First-principles data

According to r²SCAN+D3(BJ), orthorhombic ordered Cd0.5Hg0.5S0.5Se0.25Te0.25 in Amm2, No. 38 (remark: doubtful: it includes the strain energy of another functional's geometry) has an alloy formation enthalpy from the Amm2 parent compounds Cd4S2SeTe and Hg4S2SeTe of 4.116 meV atom⁻¹.